Compound  Symmetry  Theory  Sizes of spin moments (with spin-orbit coupling, Cr) [μB]
CrRu₅Ir₆  No. 65  DFT (r2SCAN)  2.48